Calculations on monoclinic La2MgGeO6 (P21/c, monoclinic) with PBEsol yield a mean atomic volume of 12 A^3/atom.

Calculations on orthorhombic Tc2Ge (Pnma, orthorhombic) with r²SCAN yield a crystallographic density D_x of 10.40 g/cc, an energy relative to competing phases of 149 meV atom⁻¹, a cohesive energy (E_coh) of 5.44 eV/atom and a density of states at the Fermi level of 0.77 per eV per atom.

With r2SCAN with the gap of G0W0 from r2SCAN, with independent particles, we obtain for monoclinic GeSiS3 (P21/c, monoclinic) (gap: G0W0, wavelength: 193, period: 100, width: 30, height: 150) a film n at 193 nm of 2.71 and a k (film, λ = 193 nm) of 1.38.

With HSE06, we obtain for CrVO4-type GaPO4 a HSE06 lattice thermal conductivity in the a direction at 300 K from the phonon BTE of 7.80 W/m-K, a b-axis lattice thermal conductivity at 300 K (HSE06, phonon BTE) of 7.99 W/m-K, a component of the lattice thermal conductivity tensor along c at 300 K (DFT-HSE06, BTE) of 5.21 W/m-K, a phonon MFP at 50% of cumulative κ_L at 300 K from the HSE06 Boltzmann transport equation of 24.7 nm, an average lattice thermal conductivity without isotope scattering at 300 K from the Boltzmann transport equation using HSE06 of 7.04 W/m-K and a fraction of the scattering of heat-carrying phonons arising from four-phonon (4ph) processes in an HSE06 Boltzmann transport calculation at 300 K of 9.2 %.

With r²SCAN, we obtain for the (0001) face of MnTiO3-I a surface energy σ of 0.9 J/m^2.

With r²SCAN, we obtain for the (2 1 0) face of orthorhombic WP a surface energy σ of 1.8 J/m^2.

With r²SCAN, we obtain for the (1 0 0) face of tetragonal Hf4GaSi (P4/mcc, tetragonal) a surface energy σ of 2.4 J/m^2.

With Boltzmann equation in the hybrid HSE06, we obtain for Sm2Te3 (Pnma) (remark: k-mesh untested) a max-to-min anisotropy ratio of the phonon thermal conductivity at 300 K from HSE06 BTE calculations of 1.64, a HSE06 lattice thermal conductivity along the least conductive direction at 300 K of 1.35 W/m-K and an average κ_L at 300 K (HSE06, BTE) of 1.70 W/m-K.

Calculations on the (0 4 1) face of orthorhombic SrNiAl4 (Cmcm, orthorhombic) (no spin) with r²SCAN yield a WF of 3.8 eV.

Calculations on HfTe (P4/nmm) with r²SCAN yield a calculated electronic band gap of 0.0 eV.

With r²SCAN, we obtain for rhombohedral GaS (R-3m, rhombohedral) an ion-clamped dielectric constant (r²SCAN) of 5.82. Experimentally, GaS (hexagonal, P63/mmc) has an electronic permittivity of 6.7 (in the basal plane).

With r²SCAN, we obtain for InAl2P3 (Cmc21) an enthalpy of formation of -0.6 eV/atom.

With r2SCAN+rVV10, we obtain for rhombohedral AlGeTe3 (R-3, rhombohedral) an enthalpy of formation of -0.3 eV/atom.

With r²SCAN, we obtain for monoclinic Zr2CO (C2/c, monoclinic) a ρ(300 K) for 8 nm × 8 nm wire (r2SCAN, SOC-corrected where applicable) of 26.8 micro-ohm cm, a r2SCAN Drude scattering time τ of electrons at 300 K, including any SOC correction of 8.1 fs, a ρ_ph(77 K) from Ziman's formula (r2SCAN, with any SOC correction) of 2.06 micro-ohm cm, a ħω_p (r2SCAN, incl. any SOC correction) of 4.98 eV, a r2SCAN phonon-limited temperature coefficient of resistivity α at 300 K with any correction for spin-orbit coupling of 0.429 % per K and a ratio of worst-direction to best-direction resistivity in r2SCAN, after any SOC correction of 3.34.

With r²SCAN, we obtain for the (11-21) face of trigonal TaGeSi (P3212, trigonal) a surface energy σ of 1.7 J/m^2.

Calculations on Ba2Al3Ge (Pmm2) with r²SCAN yield an enthalpy of formation of -0.4 eV/atom.

Calculations on the (2 1 1) face of tetragonal Sc2Ni2In (P4/mbm, tetragonal) (no spin) with r2SCAN+rVV10 yield a WF of 3.9 eV.

Calculations on trigonal SrZn2As2 (P-3m1, trigonal) with r²SCAN yield an enthalpy of formation of -0.8 eV/atom.

With r²SCAN, we obtain for Mg3MoO6 (R3) a K_0 of 150 GPa.

Calculations on Sr2La2MgZr3O12 (P1) (temperature: 300) with Boltzmann equation in the hybrid HSE06 yield an average κ_L at 300 K (HSE06, BTE) of 3.01 W/m-K, a smallest eigenvalue of κ_lat (HSE06, phonon BTE, T = 300 K) of 2.72 W/m-K, a max-to-min anisotropy ratio of the phonon thermal conductivity at 300 K from HSE06 BTE calculations of 1.17, an average phonon linewidth-to-frequency ratio at 300 K from the Boltzmann transport equation with HSE06 of 3.14 % and a κ_C/(κ_P + κ_C) at 300 K (phonon BTE, HSE06) of 19.15 %.

Calculations on tetragonal Fe8Al (I4/mmm, tetragonal) with r²SCAN yield an enthalpy of formation of -0.1 eV/atom.

Calculations on orthorhombic LaTiO3 with r²SCAN yield a T_vis (daylight, 10 nm thick film) of 77 %, a plasmonic quality factor −ε_1/ε_2 at 633 nm of 0.00, an optical reflectance for 633 nm light of 15 %, a difference in reflectivity between polarization directions at a wavelength of 633 nm of 4 points and a color coordinate difference a* − b* of -11.7.

With HSE06, we obtain for CIPS (CuInP2S6) a calculated minimum direct band gap of 2.69 eV.

Calculations on Te2SO7 (Pmn21) with r2SCAN+rVV10 yield a highest directional κ_L at 300 K (r2SCAN+vdW) of 2.1 W/m-K.